First-principles data

ordered In0.125Ga0.625Al0.25N (space group No. 119) (-0.5% (001) biaxial strain) was studied in GLLB-SC, where its theoretical smallest direct gap equals 3.096 eV. Cd3ZnS4 (space group P-43m) was studied in HSE06@PBE, where its theoretical smallest direct gap equals 2.306 eV. KInBrI (space group R3m) (at 1.5 GPa) was studied in DFT (PBE), where its theoretical smallest direct gap equals 2.513 eV. Within r2SCAN meta-GGA, Pb2Ti2N3F3 (space group Pmmm) is found to have a theoretical smallest direct gap of 0.209 eV.